First-principles data

Crystal	Space group	Case	Theory	Remark	Result
tetragonal Y2PtN2	I4/mmm	neutral antisite platinum on the yttrium sublattice, 25-atom cell	HSE	-	density of states within about 0.4 eV of the Fermi energy 0.252 states/eV per atom
Heusler ScAu2Al	-	substitutional cadmium impurity at the aluminum site, 1 in 8	r²SCAN	-	density of states within about 0.4 eV of the Fermi energy 0.415 states/eV per atom
tetragonal YSc3Cu4	P4/mmm	-	r²SCAN	-	density of states within about 0.4 eV of the Fermi energy 0.693 states/eV per atom
Co4Pd3	P3m1	Ir substituting for Co (site 2 of 8), 4.17% Ir	r²SCAN+rVV10	-	density of states within about 0.4 eV of the Fermi energy 0.840 states/eV per atom; near-EF spin polarization -66.73 %; net spin magnetic moment per cell 51.53 μ_B; largest on-site spin moment 2.179 μ_B
hexagonal Ti3Ir2Zn3	P-62m	neutral zinc interstitial, 24-atom cell	HSE	-	density of states within about 0.4 eV of the Fermi energy 0.420 states/eV per atom
monoclinic RuPtO4	P21/c	neutral nitrogen in an interstitial position, 24-atom cell	OFR2	-	density of states within about 0.4 eV of the Fermi energy 0.443 states/eV per atom
cubic TiCo4Au	F-43m	-	r²SCAN-L	doubtful	density of states within about 0.4 eV of the Fermi energy 1.138 states/eV per atom; near-EF spin polarization -61.86 %; largest on-site spin moment 1.543 μ_B
hexagonal Ti3TaC2	P63/mmc	substitutional fluorine impurity at the carbon site, 1 in 16	r²SCAN	-	density of states within about 0.4 eV of the Fermi energy 0.605 states/eV per atom
Sc2IrCrO8	Cmmm	Cl substituting for O (next to 1 Cr and 2 Sc), 12.5% Cl	GGA-PBEsol	doubtful	density of states within about 0.4 eV of the Fermi energy 0.381 states/eV per atom; net spin magnetic moment per cell 0.056 μ_B; largest on-site spin moment 1.381 μ_B
monoclinic Sc6As3PS2	C2/m	neutral antisite phosphorus on the arsenic sublattice (site 1 of 2), 36-atom cell	GGA-PBEsol	-	density of states within about 0.4 eV of the Fermi energy 0.298 states/eV per atom
Ti3Nb3Ge2Si	P31m	neutral Ti vacancy, 27-atom cell	HSE	-	density of states within about 0.4 eV of the Fermi energy 0.284 states/eV per atom
tetragonal Y2Ni4SnGe3	P-4m2	neutral antisite germanium on the nickel sublattice (site 2 of 3), 30-atom cell	HSE	-	density of states within about 0.4 eV of the Fermi energy 0.339 states/eV per atom
orthorhombic CoPdAu2Ni3	Imm2	-	HSE	doubtful: the cells may be in different spin or electronic states, so their differences needn't come from the stated change	density of states within about 0.4 eV of the Fermi energy 0.319 states/eV per atom; near-EF spin polarization -29.62 %
4Hc-tantalum diselenide	P63mc	-	HSEsol	-	density of states within about 0.4 eV of the Fermi energy 0.553 states/eV per atom
W2TiSi2C5	P3m1	Al substituting for Si (site 2 of 2), 1 in 8	HSE	-	density of states within about 0.4 eV of the Fermi energy 0.255 states/eV per atom
orthorhombic MnPdPt3Zn3	Pmmm	-	r²SCAN+rVV10	-	density of states within about 0.4 eV of the Fermi energy 0.226 states/eV per atom; near-EF spin polarization -12.10 %; largest on-site spin moment 4.146 μ_B; energy relative to the composition-weighted average of MnPd4Zn3 and MnPt4Zn3 in their Pmmm forms -12.59 meV/atom
rhombohedral Rh3InPbS2	R-3m	neutral antisite rhodium on the sulfur sublattice, 28-atom cell	r²SCAN	-	density of states within about 0.4 eV of the Fermi energy 0.382 states/eV per atom
NiHg4	Im-3m	-	GGA-PBEsol	-	density of states within about 0.4 eV of the Fermi energy 0.290 states/eV per atom
orthorhombic Au6Sn2Bi3Sb	Amm2	-	HSE	-	density of states within about 0.4 eV of the Fermi energy 0.356 states/eV per atom; energy relative to the composition-weighted average of Au3SnSb2 and Au3SnBi2 in their I4/mmm forms 0.862 meV/atom
trigonal HfTaSSe3	P3m1	substitutional iodine impurity at the sulfur site, 1 in 4	rVV10	doubtful: the average over energy may be far from the value at the Fermi level itself, and can even change the other way	density of states within about 0.4 eV of the Fermi energy 0.336 states/eV per atom
monoclinic Y3Ni8Ag	Cm	-	LDA	-	density of states within about 0.4 eV of the Fermi energy 0.868 states/eV per atom
tetragonal yttrium dicarbide	-	substitutional sulfur impurity at the carbon site, 6.25% S	WC	-	density of states within about 0.4 eV of the Fermi energy 0.247 states/eV per atom
triclinic ZnIn4Ga5	P1	-	BEEF-vdW	-	density of states within about 0.4 eV of the Fermi energy 0.397 states/eV per atom
Mn5Si3-type Y5Si3	-	substitutional aluminum impurity at the silicon site, 1 in 12	r²SCAN	-	density of states within about 0.4 eV of the Fermi energy 0.581 states/eV per atom
tetragonal BaNb7O9	P4/mmm	substitutional vanadium impurity at the niobium site (site 3 of 3), 1 in 14	HSE12s	-	density of states within about 0.4 eV of the Fermi energy 0.160 states/eV per atom
monoclinic Y4O2I3Br	Cm	-	rev-vdW-DF2	-	density of states within about 0.4 eV of the Fermi energy 0.530 states/eV per atom; energy relative to the composition-weighted average of Y2OBr2 and Y2OI2 in their C2/m forms 2.887 meV/atom
monoclinic RuCoNi6Si8	Pm	substitutional aluminum impurity at the silicon site (site 7 of 8), 1 in 16	r²SCAN+rVV10	-	density of states within about 0.4 eV of the Fermi energy 0.260 states/eV per atom
CaCoGa6	P4/mmm	-	OFR2	-	density of states within about 0.4 eV of the Fermi energy 0.431 states/eV per atom
orthorhombic Ta6W5Ru	Immm	-	AM05	-	density of states within about 0.4 eV of the Fermi energy 0.564 states/eV per atom
rhombohedral Yb3Pd4	R-3	substitutional calcium impurity at the ytterbium site, 1 in 12	GGA-PBEsol	-	density of states within about 0.4 eV of the Fermi energy 6.339 states/eV per atom
Fe5Ni6Si	C2/m	-	BEEF-vdW	-	density of states within about 0.4 eV of the Fermi energy 0.775 states/eV per atom; near-EF spin polarization -39.20 %; largest on-site spin moment 2.505 μ_B
Zr2VCo2Cu	C2/m	-	optB88-vdW	-	density of states within about 0.4 eV of the Fermi energy 1.126 states/eV per atom; energy relative to the composition-weighted average of Zr2VCo3 and Zr2VCu3 in their R-3m forms 23.41 meV/atom